Simulation summary

Within r²SCAN, an O atom (bonded to 1 In, 1 Ga and 1 Zn; 3.71 Å from the defect) at interstitial H (charge +1; as a hydroxyl; nearest metals Ga at 2.4 Å, Zn at 2.5 Å, Zn at 2.7 Å, Zn at 2.8 Å and Ga at 3.0 Å) in non-crystalline InGaZnO₄ (remark: not checked against measurements; a learned potential made the glass; without the cell's charged background, about 0.2 eV higher per unit of positive charge; with the core hole its sign may differ) is found to have an O 1s binding energy shift in the initial-state approximation, relative to the O mean in the pristine film of -0.42 eV and an initial-state contribution to the O 1s binding energy shift, referenced to the same atom with no defect present of 0.27 eV.

Within r²SCAN, an O atom (bonded to 2 In and 2 Zn; 2.80 Å from the defect) at an O vacancy (charge +2; the missing O was bonded to 4 Zn; nearest metals Zn at 2.4 Å, Zn at 2.5 Å, Zn at 2.6 Å, Zn at 2.6 Å and Zn at 3.3 Å) in amorphous In-Zn oxide (In:Zn = 1:3) (remark: not checked against measurements; a learned potential made the glass; includes a lasting rearrangement of the glass; without the cell's charged background, about 0.2 eV higher per unit of positive charge; with the core hole its sign may differ) is found to have an O 1s binding energy shift in the initial-state approximation, relative to the O mean in the pristine film of 0.01 eV and an initial-state contribution to the O 1s binding energy shift, referenced to the same atom with no defect present of 0.22 eV.

Within r²SCAN, an O atom (bonded to 2 In, 1 Ga and 1 Zn; 3.06 Å from the defect) at an O vacancy (charge 0; the missing O was bonded to 2 In and 2 Zn; nearest metals In at 1.7 Å, Zn at 2.1 Å, In at 2.2 Å, Zn at 2.6 Å and Ga at 3.2 Å) in amorphous phase of In-Ga-Zn-O with 3:1:1 cation stoichiometry (remark: not checked against measurements; a learned potential made the glass; with the core hole its sign may differ) is found to have an O 1s binding energy shift in the initial-state approximation, relative to the O mean in the pristine film of 0.84 eV and an initial-state contribution to the O 1s binding energy shift, referenced to the same atom with no defect present of 0.17 eV.

Within r²SCAN, an O atom (bonded to 4 In; 3.03 Å from the defect) at an O vacancy holding two H (charge +2; as one H on metal and a hydroxyl; the missing O was bonded to 4 In; nearest metals In at 2.1 Å, In at 2.2 Å, In at 2.7 Å, In at 3.1 Å and In at 3.5 Å) in amorphous In-Zn mixed oxide with a molar In-to-Zn ratio of 2:1 (remark: not checked against measurements; a learned potential made the glass; without the cell's charged background, about 0.2 eV higher per unit of positive charge; with the core hole its sign may differ) is found to have an O 1s binding energy shift in the initial-state approximation, relative to the O mean in the pristine film of 0.45 eV and an initial-state contribution to the O 1s binding energy shift, referenced to the same atom with no defect present of -0.01 eV.

An O atom (bonded to 4 Zn; to 1 In and 3 Zn without the defect; 2.85 Å from the defect) at interstitial H (charge -1; as a hydroxyl; nearest metals Zn at 2.4 Å, Zn at 2.6 Å, Zn at 2.7 Å, Zn at 2.7 Å and Zn at 2.9 Å) in amorphous In-Zn mixed oxide with a molar In-to-Zn ratio of 1:1 was studied in r²SCAN (remark: not checked against measurements; a learned potential made the glass; it may ionize in a larger cell; metals trap two of the electrons, and in HSE06 such forms are almost never as stable as charge +1; includes a lasting rearrangement of the glass; without the cell's charged background, about 0.2 eV higher per unit of positive charge; with the core hole its sign may differ), where its O 1s binding energy shift in the initial-state approximation, relative to the O mean in the pristine film equals -0.03 eV and its initial-state contribution to the O 1s binding energy shift, referenced to the same atom with no defect present equals -0.10 eV.

An O atom (neighbours In at 2.11 Å (which has 5 O), In at 2.24 Å (6 O), In at 2.25 Å (5 O), In at 2.26 Å (5 O); 3.46 Å from the defect) at interstitial H (charge -1; as H on metal; nearest metals In at 1.9 Å, In at 2.0 Å, In at 2.2 Å, Zn at 2.9 Å and In at 3.5 Å) in amorphous phase of In-Ga-Zn-O with 5:1:6 cation stoichiometry was studied in r²SCAN (remark: not checked against measurements; a learned potential made the glass; usually not the lowest form at this charge; includes a lasting rearrangement of the glass; without the cell's charged background, about 0.2 eV higher per unit of positive charge; with the core hole its sign may differ), where its O 1s binding energy shift in the initial-state approximation, relative to the O mean in the pristine film equals 0.24 eV and its initial-state contribution to the O 1s binding energy shift, referenced to the same atom with no defect present equals -0.41 eV.

An O atom (bonded to 4 In; 3.95 Å from the defect) at an O vacancy holding two H (charge +2; as one H on metal and a hydroxyl; the missing O was bonded to 1 In, 1 Ga and 2 Zn; nearest metals Ga at 1.8 Å, Zn at 2.1 Å, In at 2.5 Å, Zn at 2.9 Å and Zn at 3.5 Å) in amorphous phase of In-Ga-Zn-O with 4:2:3 cation stoichiometry was studied in r²SCAN (remark: not checked against measurements; a learned potential made the glass; without the cell's charged background, about 0.2 eV higher per unit of positive charge; with the core hole its sign may differ), where its O 1s binding energy shift in the initial-state approximation, relative to the O mean in the pristine film equals -0.43 eV and its initial-state contribution to the O 1s binding energy shift, referenced to the same atom with no defect present equals 0.03 eV.

Within r²SCAN, an O atom (bonded to 1 In, 1 Ga and 1 Zn; 2.52 Å from the defect) at an O vacancy holding one H (charge -1; as H on metal; the missing O was bonded to 1 In, 1 Ga and 2 Zn; nearest metals Ga at 1.5 Å, Zn at 1.9 Å, Zn at 2.6 Å, In at 2.7 Å and Ga at 3.6 Å) in amorphous phase of In-Ga-Zn-O with 1:3:2 cation stoichiometry (remark: not checked against measurements; a learned potential made the glass; it may ionize in a larger cell; metals trap two of the electrons, and in HSE06 such forms are almost never as stable as charge +1; without the cell's charged background, about 0.2 eV higher per unit of positive charge; with the core hole its sign may differ) is found to have an O 1s binding energy shift in the initial-state approximation, relative to the O mean in the pristine film of -0.47 eV and an initial-state contribution to the O 1s binding energy shift, referenced to the same atom with no defect present of -0.55 eV.